Simulation summary

We ran PBEsol (partly with r2SCAN force constants) + T-matrix and Boltzmann transport on Mg(C) in zinc blende SiC (charge state +4, off-site Mg (interstitial–vacancy-like), free-carrier scattering neglected, defect concentration 1×10²⁰ cm⁻³) (remark: the same calculation in r2SCAN missed its lab check on dopants that give free carriers; from a small supercell, whose images affect the defect strongly) and found that its mean phonon-defect scattering rate from the mass change alone (2 THz) is 0.015 ns⁻¹, its mean phonon-defect scattering rate from the mass change alone (3 THz) is 0.082 ns⁻¹, its mean phonon-defect scattering rate from the mass change alone (4 THz) is 0.29 ns⁻¹, its mean phonon-defect scattering rate from the mass change alone (6 THz) is 2.2 ns⁻¹, its mean phonon-defect scattering rate from the mass change alone (8 THz) is 11 ns⁻¹ and its mean phonon-defect scattering rate from the mass change alone (12 THz) is 6.4 ns⁻¹.